Calculated properties

monoclinic Sc4AlInN6 (space group C2/m, no. 12) by DFT (PBEsol) => shortest distance from N to its first shell of neighbours 2.068 Å, longest distance from N to its first shell of neighbours 2.395 Å
monoclinic Hf2NbVN4 (space group C2/m, no. 12) by DFT (PBEsol) => shortest distance from N to its first shell of neighbours 2.153 Å, longest distance from N to its first shell of neighbours 2.244 Å
monoclinic Ge2Sn3SiN8 (space group Pm, no. 6) by DFT (r2SCAN) => shortest distance from N to its first shell of neighbours 1.729 Å, longest distance from N to its first shell of neighbours 2.092 Å
tetragonal HfTa2Nb2N5 (space group I4mm, no. 107), biaxially strained by +0.75% in the (001) plane by DFT (PBEsol) (remark: doubtful) => shortest distance from N to its first shell of neighbours 2.141 Å